Calculated properties

Within r2SCAN+D3(BJ), potassium niobate (KNbO3) [P4mm] (+2.4% uniaxial strain along [100], other dimensions held) is found to have a lowest q = 0 optical phonon frequency ν_opt (minus sign if imaginary) of -255.3 1/cm, an average electronic part of the relative permittivity of 5.193 and a long-wavelength index of refraction (isotropic average) of 2.279. Experiment gives unstrained KNbO3 (Amm2) an electronic permittivity of 4.69. Experiment gives unstrained KNbO3 (amorphous) a refractive index of 2.119 (barrier layer amorphised by He ion implantation, waveguide mode profiling).